## S2 Se1 Te1 Zn4 in I-42m
M06-SX results
calculated Eg (direct): 2.428 eV
direction-averaged hole mass mh (harmonic mean): 0.313 m0